Q: What does r2SCAN give for Hf segregated to the coincidence interface between Ru(0001) and O-terminated alpha-quartz SiO$_2$(0001) (solute on an Ru site, 0.7 Å from the interface, 0.82 nm²/solute, 13:4 matched surface cells, rotated 13.9°, SiO$_2$ strained by -0.9%/-0.9%) (remark: not checked against measurements; an idealized interface, with no sites tried inside the SiO2)?
A: The ΔE$_{seg}$ (bulk Ru substitutional reference, negative = exothermic segregation) is -3.19 eV.

Q: What does r2SCAN+rVV10 give for the reaction Si-O + CH3OH → Si-OCH3 + H-O of one molecule with one Si-O bond in H-free amorphous silicon oxycarbide with 9 at.% C (Si$_{42}$C$_{10}$O$_{64}$ model) (one representative site, d(Si–O) = 1.63 Å, ∠Si–O–Si = 134°, attacked Si bound to 4 O, leaving O to 2 Si) (remark: barely checked against measurements; the glass is a bond-switching model; probably about 0.2 eV too low, to judge by coupled cluster on molecules)?
A: The saddle-point energy (isolated molecule + pristine glass taken as zero) is 1.33 eV and the barrier to reaction from the molecule's energetically most favourable state beside the bond is 2.01 eV.

Q: What does ωB97M-V/SMD//B3LYP-D4 give for Ge–Si bond cleavage in Ge(OH)F$_2$-SiH$_3$ (a cluster model of SiGe) by OH⁻ in aqueous solution (with 3 extra explicit water molecules and 1 M etchant, via an associative route) (remark: this method missed its lab check; ωB97M-V's barriers for Ge and SiGe are far above those from measured etch rates)?
A: The gas-phase electronic energy term in the Gibbs free energy barrier ΔG‡ at 25 °C is 142.4 kJ/mol, the ΔΔG‡_solv (continuum model, 25 °C) is 20.9 kJ/mol, the ZPE contribution to ΔG‡ at 25 °C is -10.8 kJ/mol, the thermal contribution to the activation enthalpy (excluding zero-point energy) at 25 °C is -0.7 kJ/mol and the contribution of the entropy of activation to ΔG‡ at 25 °C (−TΔS‡) is -0.3 kJ/mol.

Q: What does HSE06 give for the $\mathrm{Ge_{La}}$-$\mathrm{O_{i}}$ associate in hexagonal La$_2$O$_3$ (spin-1/2 center with charge 0 and roughly C1 symmetry) (remark: this charge is never the stable one)?
A: The net spin magnetization summed over all Ge sites is 0.00 electrons, the net spin magnetization summed over all La sites is 0.00 electrons and the net spin magnetization summed over all O sites is 1.01 electrons.